First-principles data

Q: What does r²SCAN+rVV10 give for a neutral H vacancy in SrHOI [P63mc] (32-atom cell, from the pure elements)?
A: The energy of formation is 2.86 eV.

Task: estimate the SevenNet-l3i5+D3(BJ) (machine-learned potential) result for the point defect Cd_Bi (site 1 of 2) in Bi₂InSb₃Te₉ [P3m1] (1 of 6 replaced).
Answer: substitution energy 0.00 eV